Calculated properties

Calculations on ordered AgIn0.0625Ga0.4375Al0.5S2 [I-4, No. 82] with r2SCANh yield a volume of 21.5 Å³/atom. With r²SCAN, we obtain for IrSi64 [R-3m] a density of 2.54 g/cm³, an energy above competing phases of 58 meV/atom, a cohesive energy of 4.67 eV/atom and a states at Fermi level of 0.14 per eV per atom. With the study of adsorption in HSE06 (starting from r2SCAN's structures), we obtain for a (01-12) slab of MgZr(BO3)2 [R-3, No. 148] an adsorption energy of OH by HSE06 of 2.26 eV. With HSE06, we obtain for ordered Mg0.25Hg0.25Zn0.5Se [I-42m, No. 121] a calculated band gap of 1.98 eV. Calculations on Li3NdSe3 [R-3, No. 148] with r²SCAN yield a bulk modulus of 39 GPa. With r²SCAN, we obtain for CaZrV2O8 [I-4m2] a volume of 12.6 Å³/atom. With r²SCAN, we obtain for Ti3AlN [Cmcm, No. 63] an energy of formation of -1.09 eV/atom. With r²SCAN, we obtain for MoZnAl2 [I4/mmm, No. 139] a shear modulus of 114 GPa and a Young's modulus of 274 GPa. With r²SCAN, we obtain for Ga4SnSb2Te [I-4, No. 82] a volume of 29.4 Å³/atom. Calculations on ScFeC2 [P4/nmm, No. 129] (nonmagnetic calculation) with r²SCAN yield a density of 5.16 g/cm³, a cohesive energy of 6.18 eV/atom and a states at Fermi level of 0.719 per eV per atom. With r²SCAN, we obtain for Ti2Au [I4/mmm, No. 139] a shear modulus of 59 GPa and a Young's modulus of 157 GPa. With r²SCAN, we obtain for NbCo47Ga16 [Fmm2, No. 42] an energy of formation of -0.09 eV/atom. Calculations on Pd3Bi [Pmma, No. 51] with r2SCAN+rVV10 yield a volume of 17.0 Å³/atom. Calculations on Cd8Si8Sb15S [C2, No. 5] with r²SCAN yield a net moment of 0.00 μB/atom. With r²SCAN, we obtain for a (001) slab of Pd3AgBe2 [P4/mmm, No. 123] an adsorption energy of OH by r2SCAN of 0.15 eV, an adsorption energy of OOH by r2SCAN of 3.45 eV and an adsorption energy of OH less that of OOH by r2SCAN of -3.3 eV. Calculations on MgZn4O5 [Cmc21] with derived from HSE06, and from the study of doping limits (r2SCAN, against HSE06's band edges) yield a span between the two doping limits of 4.33 eV.